First-principles data

When Cs2CaCu2Cl6 [C2/m, #12] is calculated with r²SCAN+rVV10, the electron mass (along b) is 0.42 m_e, the electron mass (at 6° from a) is 0.48 m_e and the electron mass (at 6° from the normal to the ab plane) is 0.68 m_e.

We ran r²SCAN+U on ScCrF5 [P2_1/c, #14] and found that its electron mass (along a) is 2.4 m_e, its electron mass (along b) is 2.8 m_e and its electron mass (normal to the ab plane) is 17 m_e.

When Ca6Co3RhO12 [P-1, #2] is calculated with r²SCAN+U, the electron mass (at 12° from [111]) is 2.5 m_e, the electron mass (at 16° from [10−1]) is 6.9 m_e and the electron mass (at 19° from [01−1]) is 11 m_e.

When SrNi2Fe(PO4)3 [Imma] is calculated with r²SCAN+U, the electron mass (along a) is 24 m_e and the electron mass (along c) is 42 m_e.

We ran r²SCAN on CdMnPa2O8 [C2] and found that its electron mass (at 2° from a) is 4.0 m_e, its electron mass (along b) is 5.2 m_e and its electron mass (at 2° from the normal to the ab plane) is 48 m_e.

We ran r²SCAN+U on RaSr2Mn2Si4O14 [C2, #5] and found that its electron mass (at 2° from c) is 3.1 m_e, its electron mass (along b) is 7.9 m_e and its electron mass (at 2° from the normal to the bc plane) is 47 m_e.

When Ba4AsTe2Cl [P2/m] is calculated with r²SCAN+rVV10, the electron mass (along b) is 0.31 m_e, the electron mass (along [101]) is 0.32 m_e and the electron mass (along [10−1]) is 1.2 m_e.

We ran r²SCAN+rVV10 on ordered Cd0.6Zn0.4Te0.2Se0.8 [Imm2, #44] and found that its electron mass (along a) is 0.11 m_e, its electron mass (along b) is 0.11 m_e and its electron mass (along c) is 0.11 m_e.

When 2H epsilon-gallium monoselenide is calculated with r²SCAN+rVV10, the electron mass (in the ab plane) is 0.25 m_e and the electron mass (along c) is 0.33 m_e. In the lab, GaSe (hexagonal, P63/mmc) shows an electron mass of 1.6 m_e (along c). In the lab, GaSe (phase not stated) shows an electron mass of 0.5 m_e (in the basal plane).

When TlCaRhF6 [Imma, #74] is calculated with r²SCAN, the electron mass (along a) is 0.81 m_e and the electron mass (along c) is 40 m_e.

When neodymium ultraphosphate (NdP5O14) [P2_1/c, #14] is calculated with r²SCAN, the electron mass (at 14° from c) is 0.55 m_e, the electron mass (at 14° from the normal to the bc plane) is 0.59 m_e and the electron mass (along b) is 0.61 m_e.

When Ta3SeI7 [P6_3mc, #186] is calculated with r²SCAN+rVV10, the electron mass (in the ab plane) is 2.1 m_e and the electron mass (along c) is 0.69 m_e.

When SrLaCuSe2S [Cmcm, #63] is calculated with r²SCAN+rVV10, the electron mass (along a) is 0.42 m_e, the electron mass (along b) is 0.84 m_e and the electron mass (along c) is 1.1 m_e.

When NaLi3Ce2Se6 [C2/m] is calculated with r²SCAN, the electron mass (along b) is 20 m_e.

We ran r²SCAN+rVV10 on BaSr2MnS4 [Cmcm, #63] and found that its electron mass (along a) is 0.49 m_e, its electron mass (along b) is 0.78 m_e and its electron mass (along c) is 1.2 m_e.

We ran r²SCAN on Na5NdW4O16 [I4_1/a, #88] and found that its electron mass (in the ab plane) is 6.6 m_e and its electron mass (along c) is 13 m_e.

When CaY2Se4 [Cmcm, #63] is calculated with r²SCAN+rVV10, the electron mass (along a) is 0.28 m_e, the electron mass (along b) is 0.88 m_e and the electron mass (along c) is 1.7 m_e.

We ran r²SCAN+U+rVV10 on RbNaMnCl6 [P312, #149] and found that its electron mass (in the ab plane) is 11 m_e and its electron mass (along c) is 7.8 m_e.

We ran r²SCAN+rVV10 on Na3Y2NpSe6 [C2/m] and found that its electron mass (along b) is 0.46 m_e, its electron mass (at 2° from a) is 0.47 m_e and its electron mass (at 2° from the normal to the ab plane) is 0.70 m_e.

We ran r²SCAN+rVV10 on BaBiS2F [P4/nmm, #129] and found that its electron mass (in the ab plane) is 0.15 m_e and its electron mass (along c) is 38 m_e.

We ran r²SCAN+rVV10 on NaCuI2Br6 [P-1] and found that its electron mass (at 7° from [10−1]) is 0.70 m_e, its electron mass (at 8° from the normal to the ac plane) is 4.5 m_e and its electron mass (at 18° from [101]) is 26 m_e.

We ran r²SCAN+rVV10 on BaPb3Te4 [Cmmm, #65] and found that its electron mass (along a) is 0.13 m_e, its electron mass (along c) is 0.15 m_e and its electron mass (along b) is 0.57 m_e.

We ran r²SCAN on LiTl(BF4)2 [R-3, #148] and found that its electron mass (in the ab plane) is 1.1 m_e and its electron mass (along c) is 1.0 m_e.

When rhombohedral potassium iodate [R3m, #160] is calculated with r²SCAN, the electron mass (in the ab plane) is 0.51 m_e and the electron mass (along c) is 0.52 m_e.

We ran r²SCAN on PbPtTiO6 [P-31c, #163] and found that its electron mass (in the ab plane) is 0.67 m_e and its electron mass (along c) is 0.53 m_e.

When C2H8NO6P [P2_1/c, #14] is calculated with r²SCAN+rVV10, the electron mass (along b) is 27 m_e and the electron mass (at 15° from the normal to the ab plane) is 39 m_e.

We ran r²SCAN on BaRh2Si9 [C2/c, #15] and found that its electron mass (at 7° from a) is 0.54 m_e, its electron mass (along b) is 0.65 m_e and its electron mass (at 7° from the normal to the ab plane) is 1.8 m_e.

We ran r²SCAN+U on MgVBO4 [Cmcm, #63] and found that its electron mass (along b) is 5.5 m_e, its electron mass (along c) is 9.6 m_e and its electron mass (along a) is 12 m_e.

We ran r²SCAN+rVV10 on LaCuBr4 [C2/c, #15] and found that its electron mass (at 15° from the normal to the ab plane) is 49 m_e.

When Li2HfO3 [C2/c] is calculated with r²SCAN, the electron mass (at 30° from the normal to the ab plane) is 0.50 m_e, the electron mass (along b) is 0.62 m_e and the electron mass (at 30° from a) is 2.2 m_e.

We ran r²SCAN+U+rVV10 on RbZnMnCl5 [C2/c] and found that its electron mass (at 9° from the normal to the ab plane) is 0.48 m_e, its electron mass (along b) is 0.50 m_e and its electron mass (at 9° from a) is 0.65 m_e.

When RbScIn2Br6 [R-3, #148] is calculated with r²SCAN+rVV10, the electron mass (in the ab plane) is 4.4 m_e and the electron mass (along c) is 2.8 m_e.